Computed values

With DFT (r2SCAN), we obtain for the Mn_{Ga}-V_{N} associate in hexagonal GaN (net spin moment: 3 μB for charge +2, 4 μB for charge +1) (remark: such values missed their lab check) a relaxation energy (charge +2, from the geometry of charge +1) of 0.57 eV, a Huang Rhys factor (charge +2, from the geometry of charge +1) of 24, an effective phonon energy (charge +2, along the +2/+1 configuration coordinate) of 19 meV, a relaxation energy (charge +1, from the geometry of charge +2) of 0.78 eV, a Huang Rhys factor (charge +1, from the geometry of charge +2) of 29 and an effective phonon energy (charge +1, along the +2/+1 configuration coordinate) of 23 meV.
With hybrid DFT (HSE06), we obtain for the point defect P_{i} in zinc-blende GaP (space group F-43m) (net spin moment: 1 μB for charge 0, 0 μB for charge -1) (remark: such values missed their lab check) a relaxation energy (charge 0, from the geometry of charge -1) of 0.32 eV, a Huang Rhys factor (charge 0, from the geometry of charge -1) of 26, an effective phonon energy (charge 0, along the 0/-1 configuration coordinate) of 12 meV, a relaxation energy (charge -1, from the geometry of charge 0) of 0.29 eV, a Huang Rhys factor (charge -1, from the geometry of charge 0) of 17 and an effective phonon energy (charge -1, along the 0/-1 configuration coordinate) of 16 meV.